DFT results

When BaInGa3 (I-4m2) is calculated with PET-MAD-S 1.6 (machine-learned potential), the bulk modulus B is 46 GPa.
When B2 ScRu (No. 221) is calculated with DFT (PBEsol), the bulk modulus B is 157 GPa.
We ran DFT-LDA on rock-salt ScP and found that its bulk modulus B is 110 GPa.
We ran DFT (PBEsol) on monoclinic Al2Ge2O7 (No. 12) and found that its bulk modulus B is 170 GPa.
When trigonal ordered CdS0.5Se0.25Te0.25 (No. 156) is calculated with Stillinger-Weber (force field), the bulk modulus B is 53 GPa.
We ran DFT (PBEsol) on orthorhombic InS (No. 58) and found that its bulk modulus B is 33 GPa.
When cubic CuCoP (No. 216) is calculated with MACE-MPA-0 (machine-learned potential), the bulk modulus B is 171 GPa.
When tetragonal BaAl2GaSi (No. 107) is calculated with DFT (PBEsol), the bulk modulus B is 61 GPa.
When tetragonal NbCoSi2 (No. 129) is calculated with DFT (PBEsol), the bulk modulus B is 190 GPa.
When tetragonal ordered Ga0.5Al0.5Sb (No. 115) is calculated with PET-OMAD-S (machine-learned potential), the bulk modulus B is 48 GPa.
We ran DFT (PBEsol) on tetragonal CsMgAgTe2 (No. 119) and found that its bulk modulus B is 23 GPa.
We ran SevenNet-0 (machine-learned potential) on tetragonal Sc4ZrC4 (No. 87) and found that its bulk modulus B is 137 GPa.
We ran Stillinger-Weber (force field) on trigonal ordered Cd0.25Hg0.25Zn0.5S (No. 156) and found that its bulk modulus B is 83 GPa.
When MnHg3Se4 (P-42m) is calculated with MACE-MPA-0 (machine-learned potential), the bulk modulus B is 40 GPa.
When orthorhombic Hf5SnSe12 (No. 22) is calculated with r2SCAN meta-GGA, the bulk modulus B is 44 GPa.
When rhombohedral ordered InP0.25As0.25Sb0.5 (No. 160) is calculated with GAM, the bulk modulus B is 36 GPa.
When W2TaMo3 (P2/m) is calculated with SevenNet-0 (machine-learned potential), the bulk modulus B is 258 GPa.
When hexagonal SbSeI (No. 186) is calculated with PET-OMat-S+D3(BJ) (machine-learned potential), the bulk modulus B is 23 GPa.
We ran HSE12 on monoclinic Na2YBiO4 (No. 10) and found that its bulk modulus B is 85 GPa.
We ran DFT (PBEsol) on rhombohedral TiTaZnC (No. 160) and found that its bulk modulus B is 160 GPa.
When cubic LuNbAl4 (No. 216) is calculated with HSE06 hybrid DFT, the bulk modulus B is 116 GPa.
We ran HSE06 hybrid DFT on orthorhombic Zn2In (No. 63) (remark: doubtful: the cell is unstable against strain in DFT) and found that its bulk modulus B is 56 GPa.
We ran PET-OMAD-S (machine-learned potential) on rhombohedral InGa5BSb7 (No. 160) and found that its bulk modulus B is 51 GPa.
We ran PET-OMAD-S (machine-learned potential) on SrCa3Rh (Pm-3m) and found that its bulk modulus B is 27 GPa.